Crystal; Space group; Method; Remark; Volume [Å³ per atom]
Cd3Zn3S4Te2; P3m1; PET-OMat-S (machine-learned potential); -; 26.2
Ti3S2Se4; P-3m1, No. 164; rVV10; -; 21.4
In5N3Sb2; R-3m, No. 166; DFT-r2SCAN; -; 18.7
CaTlSbBr6; P312, No. 149; PET-OMAD-S (machine-learned potential); -; 35.9
MgRuAs; P-62m; optB88-vdW; -; 15.9
PtPdAgIn; Pmmm, No. 47; PET-OMAD-S (machine-learned potential); -; 16.2
Cu2CdSnSSe3; Cm, No. 8; DFT (LDA); -; 22.4
SrCuGa3; I4mm, No. 107; rSCAN; doubtful: the cell isn't fully relaxed; 19.7